Computed values

We ran hybrid DFT (HSE06) on a C_N center in β-NNbO (remark: further charges may be stable) and found that its transition level above valence band (+3/-1) is 1.38 eV and its transition level below conduction band (+3/-1) is 1.38 eV.

When the (001) surface of Nb5Ga (space group Cmmm) (ending in Nb2Ga over 3 Nb) is calculated with DFT (r2SCAN), the work function is 3.52 eV.